Computed values

Within DD-PBE0 on HSE06 geometries, Ti in an interstitial position (Ti_i) in GaN (+3 charge state, S = 1/2, symmetry close to Cs) is found to have a total gallium spin population of 0.07 electrons, a total nitrogen spin population of 0.10 electrons and a total titanium spin population of 0.82 electrons.
Within r2SCAN+rVV10, polar ZrO2 (Pca2_1, No. 29) with 12.5% Y occupancy of the cation positions, the dopants grouped on adjoining sites and 3.12% of the O positions left empty to compensate (at zero stress, Zr28Y4O62 supercell without domain walls, tensor axes: 1 long axis, 3 along P (P = 0 in fluorite)) (remark: not checked against measurements; the polar phase is strongly distorted) is found to have a C11 of 336 GPa, a C22 of 394 GPa, a C33 of 393 GPa, a C23 of 138 GPa, a C13 of 112 GPa and a C12 of 137 GPa.
the gas-phase dissociative electron attachment e⁻ + GeCl3(NiPr2) → GeCl2(NiPr2) + Cl⁻ was studied in r2SCAN-D4//ωB97X-D3(BJ) (remark: not checked against measurements), where its thermochemical onset at 0 K equals 0.06 eV.
the O-site N dopant in amorphous InGaZnO (In/Ga/Zn = 1/1/4) (O site, originally CN = 4 with r(O–Zn) = 1.99, 2.03, 2.04, 2.09 Å) was studied in HISS (remark: a learned potential made the glass; not checked against measurements, and a related check on crystals missed; a single hole may be bound too weakly; one site in one model), where its correlation energy U equals 0.04 eV.
The reaction Hf-O + NH3 → Hf-NH2 + H-O of one molecule with one Hf-O bond in amorphous HfO2 (mean over 3 typical bonds) was studied in PBE0-D3(BJ) on r2SCAN+rVV10 geometries (remark: barely checked against measurements; a learned potential made the glass; probably about 0.2 eV too low, to judge by coupled cluster on molecules; the search is unsure in glasses with a metal; at some sites the attacked bond doesn't fully break), where its E_TS (vs. free gas + empty glass) equals 2.60 eV.
SiH3 adsorbed on Ru(0001), with a quarter layer of O in hcp hollows (2×2) (coverage 0.99 per nm², intact) was studied in vdW-DF2 (remark: at best metastable, as a reacted form is lower in r2SCAN+rVV10), where its shortest Si_ads–Ru_surf bond distance equals 2.50 Å.
A C atom (bonded to 3 H and N; one of 4 alike) of intact adsorbed SiMe2(NMe2)2 on clean amorphous InGaZnO4 (coverage 0.86 × 10¹⁴ cm⁻²) was studied in PBEsol ΔSCF on r2SCAN+rVV10 geometries (remark: its lab check passed, but had no case like this; one small patch, and a learned potential made the glass), where its C 1s binding energy (referenced to the vacuum level of the adsorbate-free surface, calibrated to one measured line) equals 291.80 eV.
An O atom (neighbours Zn at 1.92 Å (which has 4 O), In at 2.06 Å (6 O), In at 2.13 Å (6 O), In at 2.23 Å (5 O); 3.37 Å from the defect) at an O vacancy holding one H (charge -1; as H on metal; the missing O was bonded to 1 In and 2 Ga; nearest metals Ga at 1.9 Å, In at 2.0 Å, Ga at 2.7 Å, Zn at 3.1 Å and Zn at 3.3 Å) in amorphous In-Ga-Zn-O (In:Ga:Zn = 2:1:1) was studied in HSE06 on r2SCAN geometries (remark: such values missed their lab check; a learned potential made the glass; it may ionize in a larger cell; metals trap two of the electrons, and in HSE06 such forms are almost never as stable as charge +1), where its nuclear quadrupole coupling constant C_Q of ¹⁷O equals -1.77 MHz and its asymmetry parameter η of the electric field gradient tensor equals 0.32.
Within r2SCAN, C at the Σ7 (321)[-111] symmetric tilt grain boundary in fcc Cu (one solute atom per 0.96 nm²) (remark: only its sign was checked against measurements) is found to have a Δ(2γ_int) per solute atom in the Rice-Wang model, solute in the as-cleaved position (negative = embrittling) of 0.13 eV and a ΔW_sep (solute at its as-cleaved surface site) of 0.02 J/m2.
Within r2SCAN+rVV10, the reaction Si-H* + B2H6 → Si-B2H5* + H2 (ligand exchange on a hydrogen-ended surface) on Si(100)-2×1 with both atoms of every dimer capped by a single H (1.18 nm² slab cell) (remark: not checked against measurements; other bonds change too) is found to have an E_a from the adsorbed state of 1.35 eV, a saddle-point energy relative to the separated reactants of 1.16 eV, a backward barrier from the adsorbed products of 1.19 eV and an effective energy barrier including the desorption step (largest climb from any state to any later state) of 1.35 eV.
Within B3LYP-D4/C-PCM, the first transition state in the aqueous cleavage of the Si-O bond of Si(OCH3)2(CH=CH2)-OCH3 by acid hydrolysis with H3O⁺ (3 further explicit waters, etchant at 1 mol/L, associative path; at this point: Si-O forms and H transfer) is found to have a distance between the central Si and the leaving O of 1.775 Å, an absolute value of the imaginary frequency of 125 cm^-1, a forming Si–O bond distance of 2.397 Å and an angle θ between the incipient bond and the bond to the leaving group (LG) of 174 deg.
Within DD-PBE0, an interstitial O2 molecule in amorphous In-Ga-Zn oxide (In:Ga:Zn = 2:1:2) (site: beside a void, species at charge 0: triplet O2, metal bonds: In at 2.57 Å for one O, none for the other O) (remark: a learned potential made the glass; not checked against measurements, and a related check on crystals missed; one site in one model) is found to have a correlation energy U of 0.50 eV.